According to r²SCAN+rVV10 on r²SCAN geometries, cleavage fracture on a (111) plane decorated with Nb_Al substitutional defects in aluminium (Al) (Fm$\bar{3}$m, No. 225) (Γ_Nb = 3.63 nm⁻² (1 per 4 primitive 2D cells), cell charge q = 0, cleaved between atomic planes spaced by 2.30 Å) (remark: not checked against measurements) has a W$_{sep}$(with Nb) − W$_{sep}$(pure) per Nb atom for rigid cleavage of 0.55 eV, a maximum traction under rigid separation (estimated at the r2SCAN peak-traction opening) of 15.9 GPa and a relative change in maximum cleavage stress with respect to the pristine crystal, estimated at the separation where the r²SCAN traction peaks of 13.5 %.

According to r²SCAN+rVV10 on r²SCAN geometries, cleavage through a sheet of Nb on Cu sites in the (111) plane of Cu (Fm-3m) (4.52 Nb per nm² or 1 per 4 primitive cells of the plane, neutral cell, cut between atomic planes 2.06 Å apart) (remark: not checked against measurements) has a W$_{sep}$(with Nb) − W$_{sep}$(pure) per Nb atom for rigid cleavage of -0.04 eV, a maximum traction under rigid separation (estimated at the r2SCAN peak-traction opening) of 23.8 GPa and a relative change in maximum cleavage stress with respect to the pristine crystal, estimated at the separation where the r²SCAN traction peaks of -1.0 %.